{"compound": "ZrSn2S4Se2", "space_group": "Cm", "system": "uniaxially strained by +2.4% along [010]", "method": "r2SCAN+D3(BJ)", "hole mass (harmonic mean over directions) [m_e]": 1.035, "energy relative to the unstrained cell [meV/atom]": 4.803, "uniaxial stress, positive in tension [GPa]": 2.612}
{"compound": "Tl2SnCl6", "space_group": "Fm-3m", "method": "PBEsol", "remark": "doubtful", "hole mass (harmonic mean over directions) [m_e]": 1.443}
{"compound": "CsAgBr2", "space_group": "P4/nmm", "method": "PBEsol+D3(BJ)", "hole mass (harmonic mean over directions) [m_e]": 0.943}
{"compound": "MgTl2CdF6", "space_group": "P4/mmm", "system": "at 6 GPa", "method": "r2SCAN", "remark": "doubtful", "hole mass (harmonic mean over directions) [m_e]": 0.855}
{"compound": "LaY3Ge2Mo2O16", "space_group": "C2", "system": "+3% (010) biaxial strain, out-of-plane dimension fixed", "method": "r2SCAN", "remark": "doubtful", "hole mass (harmonic mean over directions) [m_e]": 6.036}
{"compound": "La2WO6", "space_group": "Pmn21", "method": "PBEsol", "hole mass (harmonic mean over directions) [m_e]": 2.464}
{"compound": "rock-salt RbF", "space_group": "Fm-3m", "method": "r2SCAN", "remark": "doubtful", "hole mass (harmonic mean over directions) [m_e]": 2.822}
{"compound": "HfSiC2", "space_group": "P63mc", "method": "PBEsol", "hole mass (harmonic mean over directions) [m_e]": 0.381}
{"compound": "Ag2BiSbS2Cl4", "space_group": "Amm2", "method": "LDA", "hole mass (harmonic mean over directions) [m_e]": 0.754}
{"compound": "Mg3ZnSeTe3", "space_group": "P3m1", "method": "PBEsol", "hole mass (harmonic mean over directions) [m_e]": 0.356, "median energy of the optical transitions [eV]": 4.849}
{"compound": "RbIBr2", "space_group": "R-3m", "system": "uniaxially strained by -1.2% along [0001]", "method": "HSE06", "remark": "doubtful", "hole mass (harmonic mean over directions) [m_e]": 2.074}
{"compound": "C18H16Cl2N4Pd", "space_group": "P-1", "method": "r2SCAN", "remark": "doubtful", "hole mass (harmonic mean over directions) [m_e]": 8.103}
{"compound": "C6H12N2S4", "space_group": "P-1", "method": "HSE06+D3(BJ)", "remark": "doubtful", "hole mass (harmonic mean over directions) [m_e]": 2.321}
{"compound": "Mg2As2O7", "space_group": "P-1", "method": "r2SCAN-L", "hole mass (harmonic mean over directions) [m_e]": 4.315, "median energy of the optical transitions [eV]": 10.06}
{"compound": "Rb4ZnCdGeSn", "space_group": "Cm", "system": "on the lattice of Rb4ZnCdPbSn", "method": "PBEsol", "remark": "doubtful: the gap is so narrow that the bands may be inverted", "hole mass (harmonic mean over directions) [m_e]": 0.929}
{"compound": "SeO2", "space_group": "P212121", "system": "1 GPa", "method": "r2SCAN+D3(BJ)", "remark": "doubtful", "hole mass (harmonic mean over directions) [m_e]": 4.485}